* AlB2-type HfB2 (P6/mmm), Pb substituting for Hf, 12.5% Pb: DFT (PBEsol) density of electronic states g(E) within roughly 0.4 eV on either side of the Fermi level 0.136 states/eV per atom
* IrAl (No. 156), V_{Ir}⁰ (site 1 of 4), -3% biaxial strain in the (0001) plane, 32-atom supercell: DFT (r2SCAN) density of electronic states g(E) within roughly 0.4 eV on either side of the Fermi level 0.469 states/eV per atom
* Mo₃Co₃Sn₂Si₂ (No. 6): r2SCAN+rVV10 density of electronic states g(E) within roughly 0.4 eV on either side of the Fermi level 0.850 states/eV per atom
* InCu₃O₂ (No. 166), Ni_{Cu}, substituted fraction x = 1/12: DFT (r2SCAN) density of electronic states g(E) within roughly 0.4 eV on either side of the Fermi level 0.188 states/eV per atom
* rock-salt indium monophosphide: DFT (r2SCAN) (remark: doubtful) density of electronic states g(E) within roughly 0.4 eV on either side of the Fermi level 0.440 states/eV per atom
* TaSiAs (P4/nmm), Hf substituting for Ta, 1 in 8: DFT (r2SCAN) density of electronic states g(E) within roughly 0.4 eV on either side of the Fermi level 0.234 states/eV per atom
* NbMoS₄ (No. 187), Bi_{S} (next to 3 Mo), dopant: Bi, 25%: rev-vdW-DF2 density of electronic states g(E) within roughly 0.4 eV on either side of the Fermi level 0.650 states/eV per atom
* ScZnSi (No. 187), Ti_{Sc}, dopant: Ti, 16.7%: DFT (LDA) density of electronic states g(E) within roughly 0.4 eV on either side of the Fermi level 0.416 states/eV per atom
* PtSeTe (No. 8): DFT (r2SCAN) density of electronic states g(E) within roughly 0.4 eV on either side of the Fermi level 0.324 states/eV per atom
* Ag₂CuAl₃ (No. 156), Zn_{Al} (next to 3 Ag and 9 Al), substituted fraction x = 1/12: DFT (PBE) density of electronic states g(E) within roughly 0.4 eV on either side of the Fermi level 0.310 states/eV per atom
* AuCu₃ (No. 187), V_{Au}⁰, 36-atom supercell: DFT (PBE) density of electronic states g(E) within roughly 0.4 eV on either side of the Fermi level 0.298 states/eV per atom
* VPtSi (No. 216), Al_{Si}, dopant: Al, 25%: DFT (PBEsol) density of electronic states g(E) within roughly 0.4 eV on either side of the Fermi level 0.743 states/eV per atom, spin polarisation near the Fermi level 75.66 %, total spin magnetic moment of the cell 2.931 μB, highest spin magnetic moment among all atomic sites 0.783 μB
* Ru₅Rh (No. 25), Pt_{Ru} (site 4 of 7), dopant: Pt, 5%: optB88-vdW density of electronic states g(E) within roughly 0.4 eV on either side of the Fermi level 0.958 states/eV per atom
* WReO₆ (No. 123), Cl_{O} (next to 2 W), dopant: Cl, 16.7%: rVV10 density of electronic states g(E) within roughly 0.4 eV on either side of the Fermi level 0.410 states/eV per atom
* Sn2S3Te (Ima2), Bi substituting for Sn (next to 4 S and 2 Te), 12.5% Bi: DFT (LDA) density of electronic states g(E) within roughly 0.4 eV on either side of the Fermi level 0.237 states/eV per atom
* Cu₂CdSnO₄ (No. 149), V_{Cu}⁰, 24-atom supercell: DFT (PBE) (remark: doubtful) density of electronic states g(E) within roughly 0.4 eV on either side of the Fermi level 0.306 states/eV per atom
* Ta₆CN₂ (No. 162): DFT (LDA) density of electronic states g(E) within roughly 0.4 eV on either side of the Fermi level 0.333 states/eV per atom
* Si₆C₅Ge (No. 25), B_{C} (site 3 of 3), dopant: B, 10%: GFN1-xTB (tight binding) density of electronic states g(E) within roughly 0.4 eV on either side of the Fermi level 0.090 states/eV per atom
* LiAg₃ (No. 139), Ni_{Ag} (site 1 of 2), dopant: Ni, 6.67%: DFT (PBEsol) density of electronic states g(E) within roughly 0.4 eV on either side of the Fermi level 0.327 states/eV per atom
* α-Bi2Pd (C2/m), Sn substituting for Bi (3-fold site), 6.25% Sn: DFT (PBE) density of electronic states g(E) within roughly 0.4 eV on either side of the Fermi level 0.449 states/eV per atom
* ZnSiSb₂ (No. 160), Si_{Sb}⁰ (next to 1 Si and 3 Zn), 28-atom supercell: DFT (r2SCAN) density of electronic states g(E) within roughly 0.4 eV on either side of the Fermi level 0.209 states/eV per atom
* TaSn₃Se₈ (No. 10): r2SCAN+rVV10 density of electronic states g(E) within roughly 0.4 eV on either side of the Fermi level 0.193 states/eV per atom
* Zr₂V₃Fe (No. 166): DFT (r2SCAN) density of electronic states g(E) within roughly 0.4 eV on either side of the Fermi level 0.893 states/eV per atom
* Mo₂CuAl₅ (No. 123), Al_{Mo}⁰ (next to 12 Al), 32-atom supercell: DFT (PBEsol) density of electronic states g(E) within roughly 0.4 eV on either side of the Fermi level 0.302 states/eV per atom
* Hf₃VO₈ (No. 21): DFT (PBEsol) (remark: doubtful) density of electronic states g(E) within roughly 0.4 eV on either side of the Fermi level 0.279 states/eV per atom, spin polarisation near the Fermi level 99.04 %
* IrCuAl₂ (No. 47), -3% biaxial strain in the (100) plane: DFT (PBEsol) density of electronic states g(E) within roughly 0.4 eV on either side of the Fermi level 0.331 states/eV per atom
* LaCo2C2 (I4/mmm), neutral La vacancy, 25-atom cell: DFT (PBE) density of electronic states g(E) within roughly 0.4 eV on either side of the Fermi level 0.382 states/eV per atom
* Ru₂Cl₃Br₃ (No. 38), Pt_{Ru}, substituted fraction x = 1/8: DFT (PBE) (remark: doubtful) density of electronic states g(E) within roughly 0.4 eV on either side of the Fermi level 0.617 states/eV per atom
* LiPtAl2 (Fm-3m), neutral Al vacancy, 32-atom cell: DFT (PBEsol) density of electronic states g(E) within roughly 0.4 eV on either side of the Fermi level 0.280 states/eV per atom
* RuPt (P4/mmm), under -1.6% of biaxial strain in the (001) plane: DFT (r2SCAN) density of electronic states g(E) within roughly 0.4 eV on either side of the Fermi level 1.255 states/eV per atom
* CaPb3 (Pm-3m): DFT (PBEsol) (remark: doubtful) density of electronic states g(E) within roughly 0.4 eV on either side of the Fermi level 0.452 states/eV per atom
* TaMo₂CrN₄ (No. 187), V_{Cr}⁰, 32-atom supercell: TPSS density of electronic states g(E) within roughly 0.4 eV on either side of the Fermi level 0.382 states/eV per atom